Calculated properties

When F$_{4}$LiTl [I4$_{1}$/a] is calculated with r²SCAN, the m$_{e}$* is 0.58 m₀.
When orthorhombic Bi$_{2}$Nb$_{2}$O$_{9}$Pb is calculated with r²SCAN, the m$_{e}$* is 1.30 m₀.
When ClO$_{2}$STl [P2$_{1}$] is calculated with r2SCAN+rVV10, the m$_{e}$* is 3.40 m₀.
We ran r2SCAN+U on CaV4O4(PO4)4 [P-1] and found that its m$_{e}$* is 3.30 m₀.
We ran r2SCAN+rVV10 on C$_{16}$H$_{12}$N$_{2}$O$_{3}$ [P-1] and found that its m$_{e}$* is 2.90 m₀.
We ran r2SCAN+U on Ga$_{2}$MnO$_{8}$Te [Cmmm] and found that its m$_{e}$* is 5.30 m₀.
When AlNNd$_{2}$O$_{3}$ [I4mm] is calculated with r²SCAN, the m$_{e}$* is 0.35 m₀.
When Br$_{6}$CaHgU [P-31c] is calculated with r2SCAN+rVV10, the m$_{e}$* is 14.00 m₀.